According to WC, a two-dimensional (2D) nanosheet of Ge2SSe has a calculated lowest direct band-gap energy E_dir of 1.403 eV.